According to TASK, an O vacancy near the interface of GeO2 on Ge(001) (0.4 Å into the amorphous GeO2 from interface 1) (remark: one site in one model; one charge is only metastable; the same calculation in HSE06 missed its lab check) has a transition level above valence band of Ge (+2/+1) of -0.45 eV, a transition level above valence band of Ge (+2/0) of -0.55 eV, a transition level above valence band of Ge (+1/0) of -0.66 eV, a transition level above valence band of Ge (0/-1) of 1.13 eV and a transition level above valence band of Ge (0/-2) of 0.85 eV.

At the r²SCAN level, a missing Ge atom close to the HfO2/Ge(001) heterointerface (HfO2/Ge(001) interface 1 at the upper face of the Ge, 4.7 Å deep in Ge, site with Ge coordination number 4) (remark: one site in one model; one charge is only metastable; the same calculation in HSE06 missed its lab check) shows a transition level above valence band of Ge (+2/+1) of -0.51 eV and a transition level above valence band of Ge (+1/0) of -0.42 eV.